DFT results

derived from HSE06, and from a hydrogen-like model (on r2SCAN's band mass), and from the study of a defect (r2SCAN, against HSE06's band edges) run on thenardite-type Cd2SiO4, H_i defect finished: formation energy of H⁺ with the Fermi level at the H donor level = 1.52 eV